Calculated properties

- monoclinic Ag-In-Sn compound Ag2In6Sn in C2/m: DFT-r2SCAN spectral width of the indefinite-permittivity range 0.00 eV, mean imaginary dielectric constant ε₂ due to interband transitions at wavelengths of 800 to 2500 nm 72
- orthorhombic Ca-Pd-Zn compound CaPd6Zn5 in Cmmm: DFT-r2SCAN spectral width of the indefinite-permittivity range 0.00 eV, mean imaginary dielectric constant ε₂ due to interband transitions at wavelengths of 800 to 2500 nm 31
- rhombohedral La-Rh-Ir-Au compound La8RhIr3Au4 in R-3m: DFT-r2SCAN spectral width of the indefinite-permittivity range 0.00 eV, mean imaginary dielectric constant ε₂ due to interband transitions at wavelengths of 800 to 2500 nm 24
- hexagonal Y-Mg-Zn-Ga compound Y3Mg3ZnGa2 in P-62m: DFT-r2SCAN spectral width of the indefinite-permittivity range 0.00 eV, mean imaginary dielectric constant ε₂ due to interband transitions at wavelengths of 800 to 2500 nm 35